First-principles data

compound & symmetry & system & theory & bulk modulus B$_0$ [GPa] & measured \\
\hline
NaLaPI & P4/mmm, No. 123 & with the lattice vectors of NaLaAsI & PBE+D3 & 40 & - \\
NaCl-type caesium fluoride & - & - & PBE+SOC & 25 & bulk modulus = 23.89 GPa (NaCl structure, 298 K, from single-crystal elastic constants) \\